{"compound": "cubic Al(100)/monoclinic Gd₃BiO₃(100) stack", "method": "r2SCAN+rVV10 with HSE06 band edges", "remark": "this method failed a lab check: a barrier's change between two metals on one substrate; 4f levels left out", "barrier height Φ_Bn [eV]": 0.854, "barrier height Φ_Bp [eV]": -0.233}
{"compound": "2D heterostructure MoTeS/WTeSe", "method": "r2SCAN+rVV10 with HSE06 band edges", "remark": "this method failed a lab check: barrier for holes", "VBO (WTeSe − MoTeS) [eV]": 0.769}
{"compound": "hexagonal CdS(0001)B/trigonal CaZn₂As₂(0001) junction, coincidence cell 2", "method": "r2SCAN+rVV10", "shortest interatomic distance across the interface [Å]": 2.39}
{"compound": "tetragonal MoSi₂(101)/hexagonal YSF(10-10) stack, coincidence cell 2", "method": "r2SCAN+rVV10 with HSE06 band edges", "remark": "this method failed a lab check: a barrier's change between two metals on one substrate", "barrier height Φ_Bn [eV]": 1.18, "barrier height Φ_Bp [eV]": 2.35}